Q: What does r2SCAN+rVV10 give for one P atom on free-standing pristine monolayer 1H-MoS2 (at the transition state for passing through)?
A: The distance from the sheet's mid-plane is 0.01 Å, the Bader charge of P is 0.32 e, the magnetic moment in the PAW sphere of P is 0.00 μB, the shortest distance from the guest P to the sheet's Mo is 2.20 Å, the largest displacement of an atom of the sheet is 0.38 Å and the deformation energy of the sheet is 3.60 eV.

Q: What does r2SCAN+rVV10 give for a single Nb atom on free-standing graphene with a double vacancy in its 555-777 reconstruction (at its adsorption site) (remark: this method missed its lab check)?
A: The distance from the sheet's mid-plane is 1.53 Å.

Q: What does r2SCAN+rVV10 give for one F atom on free-standing pristine monolayer 1H-WSe2 (at the transition state for passing through)?
A: The distance from the sheet's mid-plane is 1.56 Å, the Bader charge of F is -0.77 e, the magnetic moment in the PAW sphere of F is 0.08 μB, the shortest distance from the guest F to the sheet's Se is 2.27 Å, the shortest distance from the guest F to the sheet's W is 2.46 Å and the largest displacement of an atom of the sheet is 0.38 Å.

Q: What does r2SCAN+rVV10 give for one Sr atom on free-standing monolayer 1T-ZrS2 with two S vacancies, one in each face and as close as they can be (at the transition state for passing through)?
A: The distance from the sheet's mid-plane is 0.37 Å, the Bader charge of Sr is 1.53 e, the Hirshfeld moment of Sr is 0.03 μB, the net spin moment is 2 μB, the shortest Sr-S distance is 2.78 Å and the shortest Sr-Zr distance is 3.55 Å.